Simulation summary

[DFT-LDA] CsPbIrH6 in P3m1: bulk modulus = 25 GPa
[DFT (PBEsol)] Ga3BP4 in P-4m2: bulk modulus = 99 GPa
[HISS] RuAu in P4/nmm, #129: bulk modulus = 209 GPa
[DFT (PBEsol)] CsKNaAs in P-3m1, #164: bulk modulus = 13 GPa
[PET-OMat-S (machine-learned potential)] Pt6AuMn in Fm-3m, #225 (remark: not the ground state): bulk modulus = 179 GPa
[PET-OMat-S (machine-learned potential)] AuSnSb in P213: bulk modulus = 72 GPa
[hybrid DFT (HSE06)] SbAlF6 in R-3, #148: bulk modulus = 15 GPa
[PET-MAD-S 1.6 (machine-learned potential)] BeZnSnSiP4 in I-4, #82: bulk modulus = 79 GPa
[DFT (PBEsol)] Sr2Ag4AlPbGe2 in C2, #5: bulk modulus = 64 GPa
[DFT (PBEsol)] HgZn3STe3 in R3m, #160: bulk modulus = 51 GPa
[DFT (PBEsol)] Si2GeP4 in Imma, #74: bulk modulus = 102 GPa
[PET-OMat-S (machine-learned potential)] MoCr7 in I4/mmm, #139: bulk modulus = 209 GPa